Relaxed structures from a DFT study of P on Si's site at the C core of the Lomer edge dislocation in SiC (F-43m)

They can include metastable forms and reference structures, such as a clean host or a free molecule. Learned potentials proposed many of the starting structures, and made any amorphous part.

The defect in the dipole's cell (C280PSi279, charge +1), relaxed in r2SCAN:
560
Lattice="15.3561 -15.482 -1.5404 15.3562 15.482 1.5401 0 0 12.3218" pbc="T T T"
Si 15.315 -13.818 0
C 16.97 -12.719 0
C 13.919 -12.648 0
Si 15.749 -9.392 0
Si 18.833 -9.441 0
Si 12.734 -9.319 0
Si 9.726 -9.208 0
C 20.433 -8.353 0
C 14.276 -8.266 0
C 17.315 -8.305 0
C 8.187 -8.195 0
C 11.27 -8.208 0
Si 6.647 -5.16 0
Si 9.724 -5.161 0
Si 12.734 -5.071 0
Si 15.731 -4.985 0
Si 18.822 -4.945 0
Si 21.967 -4.879 0
Si 25.121 -4.881 0
C 8.187 -4.177 0
C 5.177 -4.056 0.001
C 11.197 -4.061 0
C 14.164 -3.908 0
C 17.215 -3.861 0
C 20.339 -3.791 0
C 26.748 -3.791 0
C 23.542 -3.694 0
Si 7.039 -1.039 0
Si 9.339 -1.042 0
Si 4.177 -0.673 -0.001
Si 12.199 -0.678 0
Si 1.125 -0.581 0
Si 15.25 -0.582 0
Si 18.355 -0.515 0
Si 28.733 -0.516 0
Si 21.548 -0.365 0
Si 25.535 -0.367 0
C 15.068 -14.9 1.542
Si 14.073 -11.563 1.54
Si 17.128 -11.628 1.541
C 18.762 -10.559 1.54
C 12.677 -10.375 1.54
Si 8.185 -7.183 1.54
Si 11.27 -7.187 1.539
Si 14.286 -7.192 1.535
Si 17.328 -7.187 1.535
Si 20.438 -7.203 1.539
Si 23.545 -7.208 1.54
C 6.64 -6.175 1.54
C 9.734 -6.177 1.54
C 12.778 -6.121 1.541
C 15.788 -6.083 1.54
C 18.867 -6.075 1.54
C 21.988 -6.036 1.54
Si 8.187 -3.174 1.541
Si 5.249 -3.013 1.54
Si 11.125 -3.018 1.541
Si 14.04 -2.82 1.54
Si 17.096 -2.756 1.54
Si 20.254 -2.667 1.541
Si 26.831 -2.668 1.54
Si 23.541 -2.538 1.54
C 9.605 -2.051 1.541
C 6.772 -2.047 1.541
C 3.928 -1.752 1.54
C 12.446 -1.76 1.541
C 15.465 -1.672 1.541
C 18.559 -1.612 1.541
C 28.529 -1.61 1.54
C 21.77 -1.482 1.541
C 25.316 -1.48 1.54
Si 6.239 1.436 1.54
Si 10.144 1.433 1.54
Si 3.05 1.602 1.54
Si 13.329 1.597 1.54
Si 16.418 1.662 1.54
Si 19.438 1.758 1.54
Si 27.649 1.758 1.54
Si 22.254 2.084 1.54
Si 24.831 2.084 1.54
C 8.186 2.408 1.54
C 4.781 2.657 1.54
C 11.596 2.654 1.54
C 14.763 2.756 1.54
C 17.816 2.829 1.54
C 20.701 3.047 1.54
C 26.387 3.047 1.54
C 23.544 3.321 1.54
Si 6.625 5.945 1.54
Si 9.755 5.944 1.54
Si 12.904 6.039 1.54
Si 15.984 6.085 1.54
Si 18.993 6.163 1.54
Si 22 6.275 1.54
C 8.188 7.11 1.54
C 11.299 7.128 1.54
C 14.417 7.177 1.54
C 17.454 7.218 1.54
C 20.46 7.275 1.54
Si 18.996 10.411 1.541
Si 12.911 10.533 1.54
Si 15.999 10.493 1.54
C 14.516 11.623 1.541
C 17.566 11.578 1.541
C 15.666 -10.488 1.55
Si 15.315 -13.82 3.083
C 16.964 -12.71 3.089
C 13.925 -12.643 3.086
Si 15.753 -9.378 3.073
Si 18.836 -9.442 3.076
Si 12.733 -9.32 3.076
Si 9.726 -9.208 3.079
C 20.432 -8.353 3.08
C 14.276 -8.267 3.079
C 17.316 -8.304 3.078
C 8.187 -8.195 3.08
C 11.271 -8.209 3.08
Si 6.648 -5.161 3.08
Si 9.725 -5.163 3.081
Si 12.737 -5.074 3.081
Si 15.731 -4.983 3.076
Si 18.817 -4.949 3.08
Si 21.965 -4.881 3.08
Si 25.12 -4.881 3.08
C 8.188 -4.177 3.081
C 5.178 -4.056 3.08
C 11.2 -4.064 3.083
C 14.164 -3.908 3.081
C 17.214 -3.861 3.081
C 20.336 -3.795 3.083
C 26.747 -3.791 3.08
C 23.541 -3.694 3.081
Si 7.039 -1.039 3.081
Si 9.338 -1.04 3.081
Si 4.177 -0.673 3.082
Si 12.199 -0.678 3.08
Si 1.125 -0.581 3.081
Si 15.25 -0.582 3.08
Si 18.354 -0.514 3.081
Si 28.733 -0.516 3.081
Si 21.549 -0.365 3.081
Si 25.535 -0.367 3.081
C 5.898 0.379 3.081
C 10.48 0.375 3.081
C 2.797 0.523 3.083
C 13.577 0.513 3.08
C 16.665 0.575 3.081
C 19.761 0.672 3.081
C 27.33 0.676 3.081
C 22.725 1.067 3.081
C 24.362 1.067 3.08
Si 8.19 3.576 3.08
Si 4.912 3.761 3.08
Si 11.47 3.76 3.08
Si 14.609 3.85 3.08
Si 17.657 3.918 3.08
Si 20.608 4.1 3.08
Si 26.475 4.099 3.079
Si 23.542 4.287 3.08
C 6.597 4.783 3.08
C 9.779 4.781 3.08
C 12.971 4.92 3.081
C 16.067 4.992 3.08
C 19.054 5.108 3.081
C 22.013 5.269 3.08
C 25.074 5.269 3.08
Si 11.297 8.277 3.08
Si 14.406 8.289 3.08
Si 17.444 8.286 3.08
Si 20.457 8.296 3.08
C 9.742 9.446 3.081
C 12.864 9.407 3.081
C 15.943 9.4 3.081
C 18.953 9.365 3.08
Si 14.635 12.723 3.081
Si 17.69 12.663 3.081
C 16.266 13.816 3.081
C 15.068 -14.904 4.621
Si 14.059 -11.571 4.631
Si 17.142 -11.633 4.631
C 18.762 -10.561 4.62
C 12.678 -10.375 4.619
Si 8.186 -7.183 4.62
Si 11.271 -7.189 4.619
Si 14.295 -7.193 4.605
Si 17.315 -7.188 4.605
Si 20.434 -7.206 4.619
Si 23.542 -7.209 4.62
C 6.641 -6.176 4.621
C 9.737 -6.179 4.622
C 12.784 -6.13 4.628
C 15.787 -6.083 4.621
C 18.858 -6.086 4.627
C 21.983 -6.039 4.621
Si 8.187 -3.174 4.621
Si 5.25 -3.015 4.621
Si 11.125 -3.017 4.621
Si 14.04 -2.819 4.62
Si 17.095 -2.756 4.62
Si 20.254 -2.666 4.621
Si 26.83 -2.669 4.621
Si 23.54 -2.539 4.621
C 9.605 -2.05 4.621
C 6.772 -2.048 4.621
C 3.929 -1.755 4.621
C 12.446 -1.76 4.621
C 15.465 -1.671 4.621
C 18.558 -1.612 4.621
C 28.528 -1.611 4.62
C 21.769 -1.482 4.621
C 25.315 -1.482 4.621
Si 6.239 1.435 4.621
Si 10.145 1.433 4.621
Si 3.049 1.603 4.624
Si 13.329 1.597 4.621
Si 16.418 1.662 4.621
Si 19.438 1.758 4.621
Si 27.647 1.757 4.623
Si 22.254 2.085 4.621
Si 24.831 2.083 4.62
C 8.185 2.408 4.621
C 4.78 2.657 4.621
C 11.596 2.654 4.621
C 14.763 2.756 4.621
C 17.816 2.829 4.621
C 20.701 3.048 4.621
C 26.387 3.047 4.62
C 23.545 3.322 4.621
Si 6.626 5.944 4.62
Si 9.754 5.944 4.621
Si 12.904 6.039 4.621
Si 15.984 6.085 4.621
Si 18.993 6.163 4.621
Si 22 6.275 4.62
C 8.187 7.11 4.621
C 11.298 7.128 4.621
C 14.417 7.177 4.621
C 17.454 7.218 4.621
C 20.46 7.275 4.621
Si 18.996 10.411 4.62
Si 12.91 10.532 4.621
Si 15.999 10.493 4.621
C 14.516 11.623 4.621
C 17.566 11.578 4.62
C 15.675 -10.451 4.673
Si 15.315 -13.827 6.161
C 13.917 -12.655 6.161
C 16.971 -12.723 6.161
Si 18.834 -9.462 6.161
P 15.743 -9.395 6.161
Si 12.728 -9.338 6.161
Si 9.73 -9.209 6.161
C 20.414 -8.354 6.161
C 14.322 -8.304 6.161
C 17.259 -8.344 6.161
C 8.191 -8.195 6.161
C 11.283 -8.209 6.161
Si 6.648 -5.161 6.161
Si 9.726 -5.162 6.161
Si 12.736 -5.071 6.161
Si 15.73 -4.982 6.161
Si 18.817 -4.947 6.161
Si 21.964 -4.881 6.161
Si 25.119 -4.881 6.161
C 8.188 -4.178 6.161
C 5.178 -4.057 6.161
C 11.199 -4.063 6.161
C 14.165 -3.908 6.161
C 17.214 -3.861 6.161
C 20.335 -3.795 6.161
C 26.746 -3.792 6.161
C 23.54 -3.695 6.161
Si 7.039 -1.039 6.161
Si 9.339 -1.04 6.161
Si 4.179 -0.677 6.161
Si 12.199 -0.677 6.161
Si 1.126 -0.585 6.161
Si 15.25 -0.582 6.161
Si 18.354 -0.514 6.161
Si 28.731 -0.519 6.161
Si 21.548 -0.365 6.161
Si 25.533 -0.368 6.161
C 5.899 0.378 6.161
C 10.48 0.375 6.161
C 2.799 0.518 6.161
C 13.578 0.514 6.161
C 16.665 0.575 6.161
C 19.761 0.672 6.161
C 27.327 0.672 6.161
C 22.725 1.068 6.161
C 24.362 1.067 6.161
Si 8.19 3.575 6.161
Si 4.916 3.757 6.16
Si 11.469 3.76 6.161
Si 14.609 3.85 6.161
Si 17.658 3.918 6.161
Si 20.608 4.1 6.161
Si 26.472 4.095 6.159
Si 23.542 4.287 6.161
C 6.595 4.783 6.161
C 9.778 4.781 6.161
C 12.971 4.92 6.161
C 16.067 4.992 6.161
C 19.054 5.108 6.161
C 22.014 5.27 6.161
C 25.075 5.27 6.161
Si 11.295 8.277 6.161
Si 14.406 8.288 6.161
Si 17.444 8.286 6.161
Si 20.458 8.296 6.161
C 9.74 9.445 6.161
C 12.863 9.406 6.161
C 15.943 9.4 6.161
C 18.953 9.365 6.161
Si 14.635 12.722 6.161
Si 17.69 12.661 6.161
C 16.266 13.814 6.161
C 15.675 -10.451 7.649
C 15.068 -14.904 7.701
Si 14.059 -11.571 7.691
Si 17.142 -11.633 7.691
C 18.762 -10.561 7.702
C 12.678 -10.375 7.703
Si 8.186 -7.183 7.702
Si 11.271 -7.189 7.703
Si 14.295 -7.193 7.717
Si 17.315 -7.188 7.717
Si 20.434 -7.206 7.703
Si 23.542 -7.209 7.702
C 6.641 -6.176 7.701
C 9.737 -6.179 7.7
C 12.784 -6.13 7.694
C 15.787 -6.083 7.701
C 18.858 -6.086 7.694
C 21.983 -6.039 7.701
Si 8.188 -3.174 7.701
Si 5.25 -3.015 7.701
Si 11.125 -3.017 7.701
Si 14.04 -2.819 7.702
Si 17.095 -2.756 7.701
Si 20.254 -2.666 7.701
Si 26.829 -2.669 7.701
Si 23.54 -2.539 7.701
C 9.605 -2.05 7.701
C 6.772 -2.048 7.701
C 3.929 -1.756 7.701
C 12.446 -1.76 7.701
C 15.465 -1.671 7.701
C 18.558 -1.612 7.701
C 28.528 -1.612 7.701
C 21.769 -1.482 7.701
C 25.314 -1.482 7.701
Si 6.24 1.434 7.701
Si 10.145 1.433 7.701
Si 3.054 1.594 7.701
Si 13.329 1.597 7.701
Si 16.418 1.662 7.701
Si 19.438 1.758 7.701
Si 27.642 1.75 7.701
Si 22.254 2.085 7.701
Si 24.83 2.083 7.701
C 8.185 2.408 7.701
C 4.782 2.656 7.701
C 11.596 2.654 7.701
C 14.763 2.756 7.701
C 17.816 2.829 7.701
C 20.701 3.048 7.701
C 26.387 3.047 7.701
C 23.545 3.322 7.701
Si 6.62 5.941 7.701
Si 9.752 5.943 7.701
Si 12.903 6.038 7.701
Si 15.984 6.085 7.701
Si 18.993 6.163 7.701
Si 22.002 6.275 7.701
C 8.181 7.109 7.701
C 11.296 7.128 7.701
C 14.417 7.177 7.701
C 17.455 7.218 7.701
C 20.462 7.275 7.701
Si 18.996 10.411 7.701
Si 12.91 10.532 7.701
Si 15.999 10.493 7.701
C 14.515 11.622 7.701
C 17.567 11.577 7.701
Si 15.315 -13.82 9.239
C 16.964 -12.71 9.233
C 13.925 -12.643 9.236
Si 15.753 -9.378 9.249
Si 18.836 -9.442 9.246
Si 12.733 -9.32 9.246
Si 9.726 -9.208 9.243
C 20.432 -8.353 9.242
C 14.276 -8.266 9.243
C 17.316 -8.304 9.243
C 8.187 -8.195 9.242
C 11.271 -8.209 9.242
Si 6.648 -5.161 9.242
Si 9.725 -5.163 9.241
Si 12.737 -5.074 9.241
Si 15.731 -4.983 9.246
Si 18.817 -4.949 9.242
Si 21.965 -4.881 9.241
Si 25.12 -4.881 9.241
C 8.188 -4.178 9.241
C 5.178 -4.057 9.242
C 11.2 -4.064 9.239
C 14.164 -3.908 9.24
C 17.214 -3.861 9.241
C 20.336 -3.795 9.239
C 26.747 -3.792 9.241
C 23.541 -3.695 9.241
Si 7.039 -1.039 9.242
Si 9.339 -1.041 9.241
Si 4.179 -0.676 9.242
Si 12.199 -0.678 9.242
Si 1.126 -0.584 9.242
Si 15.25 -0.582 9.242
Si 18.354 -0.514 9.241
Si 28.731 -0.519 9.241
Si 21.548 -0.365 9.241
Si 25.533 -0.368 9.241
C 5.899 0.378 9.242
C 10.48 0.375 9.241
C 2.799 0.518 9.242
C 13.578 0.513 9.241
C 16.665 0.575 9.241
C 19.761 0.672 9.241
C 27.327 0.672 9.241
C 22.725 1.068 9.241
C 24.362 1.067 9.241
Si 8.19 3.575 9.242
Si 4.916 3.757 9.243
Si 11.469 3.76 9.242
Si 14.609 3.85 9.242
Si 17.658 3.918 9.241
Si 20.608 4.1 9.241
Si 26.472 4.095 9.243
Si 23.542 4.287 9.241
C 6.595 4.783 9.242
C 9.778 4.781 9.242
C 12.971 4.92 9.241
C 16.067 4.992 9.241
C 19.054 5.108 9.241
C 22.014 5.27 9.241
C 25.075 5.27 9.241
Si 11.295 8.277 9.242
Si 14.406 8.288 9.241
Si 17.444 8.286 9.242
Si 20.458 8.296 9.242
C 9.74 9.445 9.241
C 12.863 9.406 9.241
C 15.943 9.4 9.241
C 18.953 9.365 9.241
Si 14.635 12.722 9.241
Si 17.691 12.66 9.241
C 16.267 13.813 9.241
C 15.068 -14.901 10.78
Si 14.073 -11.562 10.782
Si 17.128 -11.628 10.781
C 18.762 -10.559 10.782
C 15.666 -10.488 10.772
C 12.677 -10.375 10.782
Si 8.185 -7.183 10.782
Si 11.27 -7.186 10.783
Si 14.286 -7.192 10.787
Si 17.328 -7.187 10.787
Si 20.438 -7.203 10.783
Si 23.545 -7.208 10.782
C 6.64 -6.175 10.782
C 9.734 -6.177 10.782
C 12.778 -6.12 10.781
C 15.788 -6.083 10.782
C 18.867 -6.075 10.782
C 21.988 -6.036 10.782
Si 8.187 -3.175 10.781
Si 5.25 -3.015 10.782
Si 11.126 -3.018 10.781
Si 14.04 -2.82 10.782
Si 17.096 -2.756 10.782
Si 20.254 -2.667 10.781
Si 26.83 -2.669 10.782
Si 23.541 -2.539 10.781
C 9.605 -2.051 10.781
C 6.772 -2.048 10.782
C 3.929 -1.755 10.782
C 12.446 -1.76 10.781
C 15.465 -1.672 10.781
C 18.559 -1.613 10.781
C 28.528 -1.611 10.782
C 21.77 -1.482 10.781
C 25.315 -1.482 10.782
Si 6.239 1.435 10.782
Si 10.145 1.433 10.782
Si 3.05 1.603 10.778
Si 13.329 1.597 10.782
Si 16.418 1.662 10.782
Si 19.438 1.758 10.782
Si 27.647 1.757 10.779
Si 22.254 2.085 10.781
Si 24.831 2.083 10.782
C 8.185 2.408 10.782
C 4.78 2.657 10.782
C 11.596 2.654 10.782
C 14.763 2.756 10.782
C 17.816 2.829 10.782
C 20.701 3.048 10.782
C 26.387 3.047 10.782
C 23.545 3.321 10.781
Si 6.626 5.944 10.783
Si 9.754 5.944 10.782
Si 12.904 6.039 10.782
Si 15.984 6.085 10.782
Si 18.993 6.163 10.782
Si 22 6.275 10.782
C 8.187 7.11 10.782
C 11.298 7.128 10.782
C 14.417 7.177 10.782
C 17.454 7.218 10.782
C 20.46 7.275 10.782
Si 18.996 10.411 10.782
Si 12.91 10.532 10.782
Si 15.999 10.493 10.782
C 14.516 11.622 10.782
C 17.567 11.577 10.782
C 5.899 0.379 12.322
C 10.48 0.374 12.322
C 2.797 0.523 12.32
C 13.577 0.513 12.322
C 16.665 0.575 12.322
C 19.761 0.672 12.322
C 27.33 0.676 12.321
C 22.725 1.067 12.322
C 24.362 1.067 12.322
Si 8.19 3.576 12.322
Si 4.912 3.761 12.323
Si 11.47 3.76 12.322
Si 14.609 3.85 12.322
Si 17.657 3.918 12.322
Si 20.608 4.1 12.322
Si 26.475 4.099 12.323
Si 23.542 4.287 12.322
C 6.597 4.783 12.322
C 9.779 4.781 12.322
C 12.971 4.92 12.322
C 16.067 4.992 12.322
C 19.054 5.108 12.322
C 22.013 5.269 12.322
C 25.074 5.269 12.322
Si 11.297 8.277 12.322
Si 14.406 8.289 12.322
Si 17.444 8.286 12.322
Si 20.457 8.296 12.322
C 9.742 9.446 12.322
C 12.864 9.407 12.322
C 15.943 9.4 12.322
C 18.953 9.365 12.322
Si 14.635 12.722 12.322
Si 17.69 12.661 12.322
C 16.267 13.814 12.322
